Calculated properties

AMSET without the carriers' screening of phonons (r2SCAN's bands fitted to HSE06's, with spin-orbit coupling) predicts that Sn$_3$TeSe$_2$ (P2$_1$/c) (temperature: 600, bands: hse06, carriers: electrons, doping: 19) has a polar optical phonon scattering rate of electrons in the pure crystal at 600 K of 68.2 per ps and a S (AMSET, n$_e$ = 10¹⁹ cm⁻³, T = 600 K) of -357 μV/K.

AMSET without the carriers' screening of phonons (r2SCAN's bands fitted to HSE06's, with spin-orbit coupling) predicts that zinc antimonide (ZnSb$_2$) (Pna2$_1$) (temperature: 600, bands: hse06, carriers: electrons, doping: 19) has a polar optical phonon scattering rate of electrons in the pure crystal at 600 K of 13.3 per ps and a S (AMSET, n$_e$ = 10¹⁹ cm⁻³, T = 600 K) of -384 μV/K.

AMSET without the carriers' screening of phonons (r2SCAN's bands fitted to HSE06's, with spin-orbit coupling) predicts that CdZnSb4 (P41) (temperature: 600, bands: hse06, carriers: electrons, doping: 19) has a polar optical phonon scattering rate of electrons in the pure crystal at 600 K of 13.5 per ps and a S (AMSET, n$_e$ = 10¹⁹ cm⁻³, T = 600 K) of -326 μV/K.